DFT results

r2SCAN meta-GGA predicts that an orthorhombic BaBi2O6(111) slab (Fddd) (O-terminated, with Ba beneath, from the bulk band edges) has an ionization energy of 6.90 eV.
r2SCAN+rVV10 gives a monoclinic zirconium trisulfide(102) slab (P2_1/m) (S-terminated, with S, Zr, S, S, S and S beneath) an outer atoms move out from slab middle (S) of -0.20 Å.
r2SCAN meta-GGA predicts that the vacancy–Sn complex (V_O–Sn_In) in bixbyite indium oxide has a lowest energy found relative to the nearest pair (charge +3, 3.83 Å apart) of -0.18 eV, a lowest energy found relative to the nearest pair (charge +3, 4.03 Å apart) of -0.33 eV, a lowest energy found relative to the nearest pair (charge +3, 4.28 Å apart) of -0.35 eV, a lowest energy found relative to the nearest pair (charge +3, 4.3 Å apart) of -0.36 eV, a lowest energy found relative to the nearest pair (charge +3, 4.31 Å apart) of -0.24 eV and a lowest energy found relative to the nearest pair (charge +3, 4.34 Å apart) of -0.26 eV.
HSE06 hybrid DFT gives a random alloy of Si0.933Sn0.067 (Fd-3m) a theoretical band gap of 1.08 eV.
r2SCAN with HSE06 band edges gives an In-site vacancy (V_In) in rhombohedral silver indium sulfide (R-3m) (Δμ at the growth limit of lowest defect ΔHf) (remark: further charges may be stable) a formation energy with Fermi level in mid gap of 1.71 eV.
r2SCAN+rVV10 predicts that the (101) surface of SnSbSe3 (P21/m) (ending in Sb over Se) has a surface energy of 0.34 J/m².
r2SCAN meta-GGA gives a rhombohedral Sc2Co3Ir(01-12) slab (R-3m) (terminated by a half layer of Co, with Sc beneath) a work function of 3.82 eV.
HSE06 hybrid DFT gives a C-site vacancy (V_C) in 8H-silicon carbide (Wyckoff position 2b at (1/3, 2/3, 0.22)) a zero phonon line (hole capture at charge +1) of 1.68 eV, a relaxation energy (hole capture at charge +1) of 0.63 eV, a mean phonon energy (hole capture at charge +1) of 66 meV, a lower bound on the Huang Rhys factor (hole capture at charge +1) of 9.5, a classical barrier to nonradiative capture (hole capture at charge +1) of 0.44 eV and an emission peak if radiative (hole capture at charge +1) of 1.05 eV.
r2SCAN meta-GGA gives a tetragonal La2IrPd3Ga4(001) slab (P-4m2) (Pd-terminated, with 2 Ga beneath) a work function of 4.20 eV.
r2SCAN meta-GGA predicts that an orthorhombic SrPtAl2(010) slab (Cmcm) (Sr-terminated, with 2 Al beneath) has a surface energy of 0.84 J/m².
In the lab, Fe (γ, Fm-3m) shows a mean surface energy of 2.15 J/m² (high temperature, near melting point). r2SCAN meta-GGA gives a fcc iron(111) slab (Fm-3m) (Fe-terminated, with Fe beneath) a surface energy of 2.42 J/m².
r2SCAN with HSE06 band edges gives a La-site vacancy (V_La) in orthorhombic LaTmO3 (Pnma) an emission width at 300 K (electron capture at charge -2) of 0.65 eV.
r2SCAN+rVV10 gives a tetragonal CaMnBi2(001) slab (P4/nmm) (terminated by a half layer of Bi, with Ca beneath) a work function of 4.50 eV.
r2SCAN+rVV10 predicts that a random alloy of Pb0.945Sn0.055S (Fm-3m) has a mixing energy of 1.0 meV/atom, an interaction parameter of 0.038 eV per shared site, a density of 7.45 g/cm³ and a volume above Vegard's law of 0.1 %.
r2SCAN with HSE06 band edges predicts that a P atom occupying a N lattice site (P_N) in zinc-blende gallium nitride (F-43m) has a transition level above valence band (+1/0) of 0.67 eV and a transition level below conduction band (+1/0) of 2.34 eV.
r2SCAN with HSE06 band edges gives a Li atom occupying a Zn lattice site (Li_Zn) in monoclinic silver zinc phosphate (P2_1/c) (remark: further charges may be stable) a transition level above valence band (0/-1) of 1.40 eV and a transition level below conduction band (0/-1) of 2.20 eV.
r2SCAN+rVV10 gives monoclinic silicon monotelluride (C2) a layer electron affinity of 3.65 eV, a layer thickness between outermost nuclei of 4.00 Å, a layer spacing in the crystal of 7.06 Å and a shortest contact between layers of 3.94 Å.
HSE06 hybrid DFT predicts that a bixbyite holmium oxide(110) slab (Ho-terminated, with Ho3O6 beneath, from the bulk band edges) (remark: 4f levels left out) has an ionization energy of 5.84 eV.
HSE06 hybrid DFT gives a disordered solid solution of Ni2.167Zn0.833V2O8 (Cmce) a theoretical band gap of 4.04 eV.
r2SCAN+rVV10 predicts that a tetragonal Cd2TeSe(100) slab (P-4m2) (CdTe-terminated, with CdSe beneath, from the bulk band edges) has an ionization energy of 5.68 eV.
r2SCAN meta-GGA gives a neutral O vacancy in B-Ta2O5 (C2/c) (site 8f at 0.11 0.45 0.98, O-rich) a formation energy of 6.63 eV.
r2SCAN meta-GGA gives a cubic EuPt4In(110) slab (F-43m) (EuPt2In-terminated, with 2 Pt beneath and, on the other side, terminated by 2 Pt, with EuPt2In beneath) a mean surface energy of 1.40 J/m² and a mean tensile surface stress averaged over directions of 2.0 N/m.
HSE06 hybrid DFT predicts that the B–B complex (B_Be–B_Be) in wurtzite beryllium oxide (P6_3mc) (remark: the host may rearrange around B_Be–B_Be(-4); B_Be–B_Be(-4) may not be converged) has a metastable transition level above valence band (-3/-4) of 7.61 eV and a metastable transition level below conduction band (-3/-4) of 1.96 eV.
r2SCAN with HSE06 band edges predicts that a La atom occupying a Ba lattice site (La_Ba) in monoclinic barium trimolybdate (P2_1/c) (remark: further charges may be stable) has a transition level above valence band (+1/0) of 3.21 eV and a transition level below conduction band (+1/0) of 0.55 eV.